Calculated properties

Compound; Symmetry; Case; Functional; Remark; Conduction-band effective mass [m_e]
Sr2HfTiO6; Pmm2; +1.5% isotropic strain within the (001) plane; DFT (PBEsol); -; 1.25
Ga3AlN4; P3m1; -0.5% isotropic strain within the (10-10) plane; DFT (PBEsol); -; 0.21
SnSi2O6; C2/c; -; DFT (PBEsol); -; 0.47
NaLaHf2O6; P4/mmm; -; LAK; doubtful; 1.31
Pd3P2S8; P-3m1; -; PBE+D3(BJ); -; 1.08
AgTlTe; Pnma; -; AM05; -; 0.18
W3S5Se; -; two-dimensional (2D) nanosheet, uniaxial Δa/a0 = +2.25%, with a the shortest lattice vector; DFT (PBE); -; 0.29
PbTi2SnO6; P4/mmm; under an applied pressure of 4.5 GPa; DFT (PBE); doubtful; 0.67
Ba4PbO5; I4/mmm; -; WC; -; 0.25
Li2TaNbO6; R3; -1% uniaxial strain along [0001]; DFT (PBEsol); doubtful; 1.23
WHfSi2O8; Imm2; -; r2SCAN meta-GGA; -; 1.89
K2NaAsCl6; Fm-3m; -; r2SCAN meta-GGA; -; 0.56